Calculated properties

compound & symmetry & theory & remark & result \\
\hline
Ruddlesden-Popper Ba$_{2}$SnO$_{4}$ & I4/mmm & GGA-PBEsol & - & maximum zone-centre vibrational frequency of the computational cell 699.8 cm^-1 \\
Ba$_{2}$CaScSb$_{2}$ & P$\bar{4}$m2 & r²SCAN & - & maximum zone-centre vibrational frequency of the computational cell 211.7 cm^-1 \\
Cu$_{3}$AlGa$_{2}$S$_{6}$ & C2/m & HSE & - & maximum zone-centre vibrational frequency of the computational cell 436.3 cm^-1; alloy formation enthalpy from the R$\bar{3}$m parent compounds CuGaS$_{2}$ and CuAlS$_{2}$ 1.200 meV per atom \\
CrWSi$_{4}$ & F222 & HSE & - & maximum zone-centre vibrational frequency of the computational cell 488.7 cm^-1 \\
Rb2AsPS4 & P1 & r²SCAN & - & maximum zone-centre vibrational frequency of the computational cell 549.4 cm^-1; alloy formation enthalpy from the Cc parent compounds RbAsS$_{2}$ and RbPS$_{2}$ -1.996 meV per atom \\
ordered GaSb$_{0.875}$P$_{0.125}$ & F$\bar{4}$3m & r²SCAN & - & maximum zone-centre vibrational frequency of the computational cell 292.9 cm^-1; alloy formation enthalpy from the F$\bar{4}$3m parent compounds GaP and GaSb 33.83 meV per atom \\
Ca$_{2}$ClFAt$_{2}$ & P$\bar{4}$m2 & PET-MAD-S 1.6+D3(BJ) (machine-learned potential) & - & maximum zone-centre vibrational frequency of the computational cell 290.4 cm^-1 \\
ordered Si$_{0.25}$Ge$_{0.75}$ & Imm2 & PET-MAD-S 1.6 (machine-learned potential) & - & maximum zone-centre vibrational frequency of the computational cell 387.6 cm^-1; ΔH$_{mix}$ from the P63/mmc end members Si and Ge 1.512 meV per atom \\
K3RbPd2O4 & Cm & r²SCAN & - & maximum zone-centre vibrational frequency of the computational cell 530.6 cm^-1; alloy formation enthalpy from the Immm parent compounds Rb$_{2}$PdO$_{2}$ and K$_{2}$PdO$_{2}$ 5.114 meV per atom \\
MgTe & Cm & GGA-PBEsol & - & maximum zone-centre vibrational frequency of the computational cell 275.1 cm^-1 \\
CsGaAsH & P3m1 & r²SCAN & - & maximum zone-centre vibrational frequency of the computational cell 1664 cm^-1 \\
Rh$_{3}$AgGa$_{2}$ & P4/mmm & PET-OMat-S (machine-learned potential) & - & maximum zone-centre vibrational frequency of the computational cell 240.8 cm^-1 \\
ordered In$_{0.6}$Al$_{0.4}$Sb & Cm & PET-MAD-S 1.6+D3(BJ) (machine-learned potential) & - & maximum zone-centre vibrational frequency of the computational cell 312.6 cm^-1 \\
InGa$_{2}$AlN$_{2}$P$_{2}$ & Pm & r²SCAN & - & maximum zone-centre vibrational frequency of the computational cell 523.8 cm^-1; alloy formation enthalpy from the Amm2 parent compounds Ga$_{3}$AlN$_{2}$P$_{2}$ and In$_{3}$AlN$_{2}$P$_{2}$ 15.11 meV per atom \\
MgLaAgP2 & Cm & HSE & - & maximum zone-centre vibrational frequency of the computational cell 303.7 cm^-1 \\
Co$_{2}$PdPt & P4/mmm & MACE-MPA-0 (machine-learned potential) & - & maximum zone-centre vibrational frequency of the computational cell 226.0 cm^-1 \\
PtSeS & P2/m & r²SCAN+D3(BJ) & - & maximum zone-centre vibrational frequency of the computational cell 343.0 cm^-1; alloy formation enthalpy from the R$\bar{3}$m parent compounds PtS$_{2}$ and PtSe$_{2}$ 3.800 meV per atom \\
ScBi$_{2}$AsSe$_{4}$Te$_{2}$ & Cm & r²SCAN+D3(BJ) & - & maximum zone-centre vibrational frequency of the computational cell 246.7 cm^-1; alloy formation enthalpy from the Cm parent compounds ScAs$_{3}$Se$_{4}$Te$_{2}$ and ScBi$_{3}$Se$_{4}$Te$_{2}$ 30.84 meV per atom \\
MgMn$_{3}$AuSn & R3m & SevenNet-0 (machine-learned potential) & not the ground state; doubtful: it relaxed to a cell whose proportions differ from the given one's by over 8% & maximum zone-centre vibrational frequency of the computational cell 251.3 cm^-1; alloy formation enthalpy from the F$\bar{4}$3m parent compounds MgMn$_{4}$Sn and MgAu$_{4}$Sn 67.32 meV per atom \\
ordered Ge$_{0.25}$Sn$_{0.75}$ & Cmme & MACE-MPA-0 (machine-learned potential) & - & maximum zone-centre vibrational frequency of the computational cell 199.0 cm^-1 \\
CrNi$_{2}$PtN & P4/mmm & PET-OMat-S (machine-learned potential) & - & maximum zone-centre vibrational frequency of the computational cell 649.8 cm^-1 \\
CaHN & Ama2 & GGA-PBEsol & - & maximum zone-centre vibrational frequency of the computational cell 3145 cm^-1 \\
BiSI & P3m1 & PET-OMat-S+D3(BJ) (machine-learned potential) & - & maximum zone-centre vibrational frequency of the computational cell 242.0 cm^-1 \\
AsTaO$_{4}$ & Pnc2 & r²SCAN & - & maximum zone-centre vibrational frequency of the computational cell 839.5 cm^-1 \\